Calculations on antiperovskite MgCCo₃ (NSP calculation) with GGA-PBE yield a density of states within about 0.4 eV of the Fermi energy of 0.947 states/eV per atom and an energy relative to the ferromagnetically initialized state of 15.86 meV per Co atom. With GGA-PBE, we obtain for monoclinic BiSbTe₃ [Cc] (remark: doubtful: the gap is so narrow that the bands may be inverted) a directionally averaged hole effective mass (harmonic mean) of 0.555 m_e. Experimentally, BiSbTe3 (R-3m) has a hole mass of 0.14 m_e (single crystal, cyclotron mass, p-type metallic sample, Shubnikov-de Haas oscillations). Calculations on NiSc2SnO6 [P-6m2] with optB88-vdW yield an E_form of -2.5 eV atom⁻¹. With GGA-PBE, we obtain for HfSiO4 [F-43m] (remark: doubtful) a directionally averaged hole effective mass (harmonic mean) of 1.960 m_e. Calculations on cubic FeMnY₂O₆ [Fm3̄m] with PET-OMat-S (machine-learned potential) yield a V/N of 11 Å³/atom. With PBE+D3(BJ), we obtain for monoclinic ordered SnS₁.₂₅Se₀.₇₅ [Cm] a V/N of 24 Å³/atom. With SCAN, we obtain for hexagonal PbFCl [P6₃/mmc] (ε_[0001] = -0.5%, uniaxial) (remark: doubtful) a me* of 0.42 m_e. Calculations on trigonal MoCrN₂ [P3̄m1] with GGA-PBEsol yield a bulk modulus B0 of 379 GPa.